{"formula": "trigonal CdSb₄Te₇", "sg": "No. 164", "case": "on the lattice of MgSb4Te7", "xc": "r²SCAN+rVV10", "theoretical bandgap [eV]": 0.2}
{"formula": "monoclinic MoW₅", "sg": "No. 12", "case": "+1.2% biaxial strain in the (100) plane", "xc": "r2SCAN", "theoretical bandgap [eV]": 0.0}
{"formula": "tetragonal AlGaIn₂Pd₁₂", "sg": "No. 139", "xc": "PBEsol", "theoretical bandgap [eV]": 0.0}
{"formula": "orthorhombic MoSi₄Ta₂Ti", "sg": "No. 25", "case": "-0.5% uniaxial strain along [010]", "xc": "HSE06", "theoretical bandgap [eV]": 0.0}
{"formula": "Ta15Co", "sg": "Cmmm", "xc": "HSE06", "theoretical bandgap [eV]": 0.0}
{"formula": "monoclinic Cd₂Pb₄SSe₄Te", "sg": "No. 5", "xc": "M06-SX", "theoretical bandgap [eV]": 0.9}
{"formula": "monoclinic HfMoN₆Zr₄", "sg": "No. 6", "case": "+2.4% uniaxial strain along [001]", "xc": "HLE17", "theoretical bandgap [eV]": 0.0}
{"formula": "trigonal Se₂Te₄W₃", "sg": "No. 156", "case": "-1.6% uniaxial strain along [1-100]", "xc": "rev-vdW-DF2", "theoretical bandgap [eV]": 0.5}
{"formula": "rhombohedral CaO₃Zr", "sg": "No. 167", "xc": "LAK", "theoretical bandgap [eV]": 4.6}
{"formula": "Mo6Co7", "sg": "R-3m", "case": "at 3 GPa", "xc": "PBEsol", "theoretical bandgap [eV]": 0.0}
{"formula": "Zr2HfS2Se4", "sg": "P3m1", "case": "-1.5% biaxial strain in the (0001) plane", "xc": "HLE17", "theoretical bandgap [eV]": 0.5}
{"formula": "tetragonal AsAu₅Ni", "sg": "No. 123", "xc": "LAK", "theoretical bandgap [eV]": 0.0}
{"formula": "trigonal ordered In₀.₇₅Ga₀.₂₅N", "sg": "No. 156", "xc": "PBEsol+D3(BJ)", "theoretical bandgap [eV]": 0.0}
{"formula": "monoclinic AsBBaS₄", "sg": "No. 12", "xc": "HSE06", "theoretical bandgap [eV]": 3.2}
{"formula": "orthorhombic AsO₂", "sg": "No. 53", "case": "at 4.5 GPa", "xc": "r²SCAN+D3(BJ)", "theoretical bandgap [eV]": 0.0}
{"formula": "orthorhombic Ga₂Os", "sg": "No. 70", "xc": "GLLB-SC", "theoretical bandgap [eV]": 0.7}
{"formula": "tetragonal Mo₂SiTaW₂", "sg": "No. 139", "xc": "HSEsol", "theoretical bandgap [eV]": 0.0}
{"formula": "tetragonal LaMoO₄", "sg": "No. 88", "xc": "PBEsol", "remark": "doubtful: the gap is so narrow that the bands may be crossed or inverted", "theoretical bandgap [eV]": 0.1}
{"formula": "BeAg2SnTe4", "sg": "Ama2", "xc": "HSE06", "theoretical bandgap [eV]": 0.5}
{"formula": "PdAg2Se", "sg": "Cmcm", "case": "on the lattice of PdAg2S", "xc": "r2SCAN", "theoretical bandgap [eV]": 0.0}
{"formula": "orthorhombic LaO₃V", "sg": "No. 74", "case": "on the lattice of LaCrO3", "xc": "PBEsol", "theoretical bandgap [eV]": 0.0, "measured": "unstrained LaO3V (perovskite, Pnma): optical gap = 1.0 eV (approximate value)"}
{"formula": "monoclinic C₂₈H₁₄O₆", "sg": "No. 14", "case": "at 2 GPa", "xc": "MVS", "theoretical bandgap [eV]": 0.7}
{"formula": "tetragonal AsCa₂PPbSn", "sg": "No. 99", "case": "+3% biaxial strain in the (001) plane", "xc": "HSE06", "theoretical bandgap [eV]": 0.0}
{"formula": "tetragonal CoNi₃Si₄Y₂", "sg": "No. 115", "xc": "MS-PBEl", "theoretical bandgap [eV]": 0.0}
{"formula": "tetragonal In₅LaMn", "sg": "No. 123", "case": "+1% biaxial strain in the (100) plane, other dimensions held", "xc": "PBEsol", "theoretical bandgap [eV]": 0.0}
{"formula": "inverse Heusler CoFe₂Si", "sg": "No. 216", "case": "+3% biaxial strain in the (001) plane", "xc": "PBEsol+DMFT", "theoretical bandgap [eV]": 0.0}
{"formula": "orthorhombic C₃OTi₄", "sg": "No. 65", "xc": "TPSS", "theoretical bandgap [eV]": 0.0}
{"formula": "tetragonal AuHf₃", "sg": "No. 123", "xc": "HSE06", "theoretical bandgap [eV]": 0.0}
{"formula": "trigonal Co₂Ga₃", "sg": "No. 164", "xc": "MS2", "theoretical bandgap [eV]": 0.0}
{"formula": "orthorhombic CoFeMn", "sg": "No. 62", "case": "+1% uniaxial strain along [010]", "xc": "HSE06", "theoretical bandgap [eV]": 0.0}
{"formula": "orthorhombic Co₂La₂LiMgSi₄", "sg": "No. 21", "xc": "HSEsol", "theoretical bandgap [eV]": 0.0}
{"formula": "orthorhombic NiSiV", "sg": "No. 62", "xc": "PBEsol", "theoretical bandgap [eV]": 0.0}